r²SCAN gives Mg3Zn2Ga (P4/mmm) a plasma frequency of 8.66 eV, a rms Fermi velocity of 13.0 ×10⁵ m/s, a resistivity times mean free path of 8.90 ×10⁻¹⁶ Ω m², a lowest plasma frequency of 8.59 eV, a highest plasma frequency of 8.69 eV and a resistivity times mean free path along best axis of 8.86 ×10⁻¹⁶ Ω m².
r²SCAN gives Y8CoAg2 (Cm) a plasma frequency of 1.68 eV, a rms Fermi velocity of 2.04 ×10⁵ m/s, a resistivity times mean free path of 38.2 ×10⁻¹⁶ Ω m², a lowest plasma frequency of 1.31 eV, a highest plasma frequency of 2.10 eV and a resistivity times mean free path along best axis of 27.3 ×10⁻¹⁶ Ω m².